Simulation summary

Calculations on elpasolite caesium silver bismuth bromide (at 4.5 GPa) with LDA yield an average volume per atom of 30 Å3/atom.